crystal	space group	system	method	remark	result	measured
K-Pt-Ni compound K4PtNi	R-3m	-1% [1-100] uniaxial strain	DFT-PBEsol	-	c 26.44 Å; theoretical density 3.168 g cm⁻³; ⟨dNN⟩ 3.228 Å; min. Ni–1NN distance 3.270 Å; maximum first-shell bond length around nickel 3.373 Å; average lateral strain 0.347 %	-
Al3Ta3N8	Pm	+1.5% biaxial strain in the (001) plane, other dimensions held	DFT-PBEsol	-	⟨dNN⟩ 1.909 Å; min. N–1NN distance 1.851 Å; maximum first-shell bond length around nitrogen 2.217 Å	-
ZrO2	P42/nmc	-1% uniaxial strain along [110]	PET-OMat-S (machine-learned potential)	-	strain energy Es 1.439 meV atom⁻¹; uniaxial stress σ (positive in tension) -3.950 GPa	-
Ca2TiPtO6 (calcium titanium platinum oxide)	C2/m	-1% (010) biaxial strain	DFT-PBEsol	-	orientationally averaged effective hole mass (harmonic average) 2.707 m₀; strain energy Es 3.093 meV atom⁻¹; avg. in-plane stress (+ = tension) -4.121 GPa	-
Mn-Co-Ni compound MnCoNi6	P4/mmm	-	DFT (LDA)	-	net magnetic moment μ 1.08 μB/atom	-
KMn2As2 (potassium manganese arsenide)	I4/mmm	-	MACE-MPA-0 (machine-learned potential)	not the ground state	shear modulus (VRH average) 21.59 GPa; Young's modulus E in the Hill approximation 52.73 GPa; elastic tensor component C11 56.81 GPa; elastic tensor component C12 23.07 GPa; elastic tensor component C13 17.95 GPa; elastic tensor component C33 52.57 GPa	-
ThPt3	Pm-3m	-	DFT-r2SCAN	-	elastic tensor component C44 40.33 GPa; ν (Hill average) 0.389; longitudinal acoustic velocity (polycrystalline average) 3.708 km/s; transverse elastic wave velocity in the polycrystal 1.583 km/s; Debye temperature from elastic constants 200.5 K	-
LaTiO2Te	P4/mmm	-	LAK	-	D(E) averaged from about 0.2 eV below to about 0.2 eV above EF 0.351 states/eV per atom; spin polarisation near the Fermi level 61.78 %	-
Na4MnTe2Cl2	I4/mmm	-	DFT-PBE	not the ground state	average volume per atom 26.9 Å^3/atom	-
TlF (thallous fluoride)	Fm-3m	-	DFT-r2SCAN	-	electron effective mass 0.27 m₀	-
Ca3Mn2O7 (calcium manganese oxide)	Cmcm	-	DFT-r2SCAN	-	net magnetic moment μ 0.50 μB/atom	-
NiAs-type MoN	P63/mmc	-	optB88-vdW	-	enthalpy of formation -0.36 eV per atom	MoN (phase not stated): formation enthalpy -70 kJ/mol
Mn-Co-Pt-Ni compound MnCoPtNi	Pmmm	-	DFT-PBEsol	-	lattice parameter a 3.588 Å; lattice parameter b 3.609 Å; c 3.667 Å; theoretical density 12.86 g cm⁻³; ⟨dNN⟩ 2.544 Å; min. Pt–1NN distance 2.544 Å	-
Ca-Mg-Nb compound CaMg14Nb	P-6m2	-0.8% (0001) biaxial strain	WC	-	D(E) averaged from about 0.4 eV below to about 0.4 eV above EF 0.608 states/eV per atom	-
SnSi5 (tin silicide)	P3m1	at the lattice parameters of GeSi5	PET-MAD-S 1.6 (machine-learned potential)	-	elastic tensor component C44 38.79 GPa; ν (Hill average) 0.319; longitudinal acoustic velocity (polycrystalline average) 6.950 km/s; transverse elastic wave velocity in the polycrystal 3.580 km/s; Debye temperature from elastic constants 435.7 K	-
InScZnO4 (indium scandium zinc oxide)	R3m	P = 12 GPa	rev-vdW-DF2	-	orientationally averaged effective hole mass (harmonic average) 1.781 m₀	-